DFT results

ZnCN2 (P63/mmc) by r2SCAN+D4 → ΔE_f -0.1 eV/atom
CsSbS₂ (C2/c, #15) by r2SCAN+rVV10 → ΔE_f -0.9 eV/atom
TiPt₂ (Cmmm, #65) by DFT-PBE → ΔE_f -0.9 eV/atom
Ca3IrO6 (P21/c) by DFT-r2SCAN → ΔE_f -2.4 eV/atom
Na2ThSnS4 (P2/m) by DFT-r2SCAN → ΔE_f -1.5 eV/atom
BaCrSe₂ (Pnma, #62) by DFT-PBE → ΔE_f -1.2 eV/atom
Ca5(BO3)3F (Cm) by DFT-r2SCAN → ΔE_f -3.2 eV/atom
KBiAs (C2/m, #12) by r2SCAN+rVV10 → ΔE_f -0.4 eV/atom
Mg2CrH8 (I-42m) by DFT-r2SCAN → ΔE_f -0.1 eV/atom
Mg₂CrN₃ (Cmc2₁, #36) by DFT-r2SCAN → ΔE_f -0.8 eV/atom
RbAuO (I4/mmm, #139) by DFT-PBE → ΔE_f -0.8 eV/atom
CsLiPt (P4/nmm, #129) by DFT-r2SCAN → ΔE_f -0.2 eV/atom
beta-TeO₂ by r2SCAN+D4 → ΔE_f -1.1 eV/atom; vs expt.: formation enthalpy = -323 kJ/mol (orthorhombic)
ScHCl2 (C2/m) by r2SCAN+rVV10 → ΔE_f -1.8 eV/atom
Li₄PbO₄ (Cmcm, #63) by DFT-r2SCAN → ΔE_f -1.7 eV/atom
RbTaS₃ (P6₃mc, #186) by DFT-r2SCAN → ΔE_f -1.3 eV/atom
MnV4O5 (Cm) by r2SCAN+U → ΔE_f -2.0 eV/atom
Be3Cd2Si5P10 (C2) by DFT-PBE → ΔE_f -0.3 eV/atom
Cs₄Au₃Cl (Im-3m, #229) by DFT-PBE → ΔE_f -0.7 eV/atom
MnTiBr₅ (C2/m, #12) by r2SCAN+U+rVV10 → ΔE_f -1.4 eV/atom
CsAu3Se2 (P-3m1) by DFT-HSE06 → ΔE_f -0.6 eV/atom
Sr2FeTiO6 (P4/mmm) by DFT-r2SCAN → ΔE_f -2.9 eV/atom
Hf₉Os₄Si (P6₃/mmc, #194) by DFT-r2SCAN → ΔE_f -0.5 eV/atom
Li₆YSb₃ (R-3m, #166) by r2SCAN+rVV10 → ΔE_f -0.9 eV/atom